{"formula": "CoAl", "sg": "Pm-3m", "case": "interstitial P, another low site, P next to 3 Co and 2 Al, host Co displaced off the lattice sites, 1.03 Å from the nearest ideal Co site", "xc": "r2SCAN", "remark": "run without spin, though r2SCAN would give the crystal moments", "lowest of the three local vibrational mode energies of P (host atoms fixed) [meV]": 38, "ħω_2 of P in the frozen host (ω1 ≤ ω2 ≤ ω3) [meV]": 47, "highest vibrational mode energy ħω of P (host atoms fixed) [meV]": 72}